Calculated properties

* Ga3N2Sb [P3m1]: SevenNet-0 (machine-learned potential) (remark: doubtful: the cell is unstable against strain in DFT) shear modulus (VRH average) 18.69 GPa, E_VRH 50.34 GPa, C11 125.9 GPa, C12 65.87 GPa, C13 17.97 GPa, C33 73.82 GPa